Calculated properties

orthorhombic hafnium tantalum carbide HfTa4C5 [No. 71], under uniaxial strain of +1% in the [001] direction, other dimensions fixed by PBE -> density of states within about 0.2 eV of the Fermi level 0.276 states/eV per atom, energy relative to the unstrained cell 1.724 meV/atom, uniaxial stress, positive in tension 5.568 GPa
trigonal Ge2Si [No. 156] by PET-OMat-S (machine-learned potential) -> elastic constant C44 44.08 GPa, Poisson's ratio (Hill average) 0.202, Vickers hardness (empirical estimate) 7.490 GPa, longitudinal speed of sound in a polycrystal 5.589 km/s, transverse speed of sound in a polycrystal 3.416 km/s, elastic Debye temperature 397.4 K
trigonal yttrium scandium gallium nitride YScGaN3 [No. 156] by r2SCAN -> calculated smallest direct gap 2.229 eV
GeSi2O6 [C2], +1.6% uniaxial strain along [001] by PBE0 -> calculated smallest direct gap 7.391 eV
tetragonal niobium telluride NbTe4 [No. 124] by PET-OMAD-S (machine-learned potential) -> energy of formation -0.34 eV/atom
trigonal WSSe [No. 164] by r2SCAN+rVV10 -> energy of formation -0.78 eV/atom
zinc-blende BiGa by PET-MAD-S 1.6 (machine-learned potential) -> bulk modulus 43 GPa
hexagonal yttrium manganese vanadium germanide YMn3V3Ge6 [No. 183] by PBEsol -> density of states within about 0.4 eV of the Fermi level 0.600 states/eV per atom, spin polarisation near the Fermi level 19.93 %, largest spin moment on one atom 1.937 μB